Calculated properties

Ti3HfZn4 (space group P4/mmm) by MACE-MPA-0 (machine-learned potential) -> GH 47.98 GPa, E_Hill 124.7 GPa, elastic tensor component C11 123.9 GPa, elastic tensor component C12 95.20 GPa, elastic tensor component C13 93.17 GPa, elastic tensor component C33 124.2 GPa
HfNb2Mn (space group Immm) by MACE-MPA-0 (machine-learned potential) -> GH 57.52 GPa, E_Hill 153.0 GPa, νH 0.330, longitudinal wave speed cL in a polycrystal 4.710 km/s, transverse acoustic velocity vT in polycrystalline form 2.371 km/s, Debye temperature (elastic) 307.8 K
rhombohedral HgAsP (space group R3m) by GGA-PBEsol -> GH 12.52 GPa, E_Hill 32.28 GPa, elastic tensor component C11 91.82 GPa, elastic tensor component C12 22.71 GPa, elastic tensor component C13 14.56 GPa, elastic tensor component C33 17.32 GPa
tetragonal Sc2RuMg2 (space group I4/mmm) by PET-OMat-S (machine-learned potential) -> GH 34.41 GPa, E_Hill 86.26 GPa, elastic tensor component C11 145.0 GPa, elastic tensor component C12 22.81 GPa, elastic tensor component C13 43.06 GPa, elastic tensor component C33 57.57 GPa
tetragonal ZrTi2N3 (space group P4/nmm) by PET-OMat-S (machine-learned potential) -> GH 141.2 GPa, E_Hill 355.1 GPa, elastic tensor component C11 436.9 GPa, elastic tensor component C12 188.8 GPa, elastic tensor component C13 119.9 GPa, elastic tensor component C33 465.8 GPa
tetragonal ZnCdHg2S4 (space group I-4) by PET-MAD-S 1.6 (machine-learned potential) -> GH 17.21 GPa, E_Hill 47.15 GPa, largest normal-mode wavenumber at the simulation cell's Brillouin-zone center 298.5 cm^-1, E_mix (ref. CdHgS2 and ZnHgS2, both I-42d) 0.530 meV atom⁻¹, νH 0.370, longitudinal wave speed cL in a polycrystal 3.704 km/s
chalcopyrite magnesium silicon phosphide by GGA-PBEsol -> GH 31.99 GPa, E_Hill 84.11 GPa, elastic tensor component C11 123.8 GPa, elastic tensor component C12 54.71 GPa, elastic tensor component C13 65.44 GPa, elastic tensor component C33 78.36 GPa
orthorhombic Ti2Ga3N5 (space group Imm2) by PET-MAD-S 1.6 (machine-learned potential) -> GH 88.70 GPa, E_Hill 229.2 GPa, νH 0.292, longitudinal wave speed cL in a polycrystal 7.544 km/s, transverse acoustic velocity vT in polycrystalline form 4.089 km/s, Debye temperature (elastic) 597.8 K
HfTi3S8 (space group R-3m) by GGA-PBEsol -> GH 32.20 GPa, E_Hill 79.87 GPa, largest normal-mode wavenumber at the simulation cell's Brillouin-zone center 371.5 cm^-1, νH 0.240, longitudinal wave speed cL in a polycrystal 4.778 km/s, transverse acoustic velocity vT in polycrystalline form 2.794 km/s
monoclinic Mg2As2S4BrCl (space group Cm) by MACE-MPA-0 (machine-learned potential) -> GH 18.67 GPa, E_Hill 44.37 GPa, νH 0.189, longitudinal wave speed cL in a polycrystal 3.881 km/s, transverse acoustic velocity vT in polycrystalline form 2.405 km/s, Debye temperature (elastic) 278.6 K
tetragonal Cu4SnTe4 (space group I-42m) by PET-OMAD-S (machine-learned potential) -> GH 12.48 GPa, E_Hill 34.70 GPa, elastic tensor component C11 57.25 GPa, elastic tensor component C12 46.57 GPa, elastic tensor component C13 47.31 GPa, elastic tensor component C33 87.40 GPa
tetragonal Ti3WIr2 (space group P4/mmm) by MACE-MPA-0 (machine-learned potential) (remark: doubtful: the cell is unstable against strain in DFT) -> GH 64.94 GPa, E_Hill 176.3 GPa, elastic tensor component C11 248.8 GPa, elastic tensor component C12 185.9 GPa, elastic tensor component C13 164.9 GPa, elastic tensor component C33 329.3 GPa